Ag1 H2 K1 Rb4 Te2 [I4/mmm, tetragonal] was studied in vdW-DF2 (remark: doubtful: the cell and its end members may not have kept one structure), where its mixing energy relative to Rb2KTeH and Rb2AgTeH in the P4/mmm structure equals -13.16 meV atom⁻¹.